Calculated properties

Calculations on a (100) slab of cobalt monophosphide (CoP) in Pnma (10.0 Å thick film) with DFT (PBEsol) yield a workfunction of 5.2 eV.

Calculations on the (11-20) surface of ScGa3C3 in P-6m2 (3.4 Å film) with DFT (LDA) yield a workfunction of 4.0 eV.

Calculations on a slab cut parallel to the (110) plane of iron monoaluminide (FeAl) (thickness ≈ 8 Å, Rh substituted for the outermost Al) with RPBE yield a workfunction of 4.1 eV.

With r2SCAN+rVV10, we obtain for a free-standing 2D crystal of 1T-titanium diselenide (number of layers: 1) a workfunction of 5.4 eV.

With DFT (PBE), we obtain for a slab cut parallel to the (010) plane of Ga3 Sn1 (≈8-Å-thick layer with the outermost Sn substituted by Ge, indices in the ordered crystal's lattice basis) a workfunction of 4.4 eV.

With DFT (LDA), we obtain for hcp nickel (0001) (6.1 Å thick film) a workfunction of 5.5 eV. As measured, Ni (fcc, Fm-3m) has a work function of 5.15 eV.

With DFT (PBEsol), we obtain for hcp cadmium (0001) in P6$_3$/mmc (16.9 Å thick film) a workfunction of 4.0 eV. When Cd (P63/mmc) is measured, the work function is 4.04 eV (approximate, photoelectric threshold).

With DFT (LDA), we obtain for the (100) surface of Sc4InN5 in C2/m (13.8 Å film) a workfunction of 3.8 eV.

Calculations on the (010) surface of Nb4As3P in Cm (8.5 Å film) with WC yield a workfunction of 4.4 eV.

With PBE+D3(BJ), we obtain for a free-standing 2D crystal of Bi1 Se4 Ta1 in Cm (number of layers: 1) a workfunction of 5.5 eV.

Calculations on the (010) surface of Nb2GeS in Imm2 (5.2 Å film) with DFT (PBEsol) yield a workfunction of 4.2 eV.

Calculations on Sb1 Te1 (10$\bar{1}$0) in P$\bar{3}$m1 (12.4 Å thick film) with DFT (PBEsol) yield a workfunction of 4.1 eV.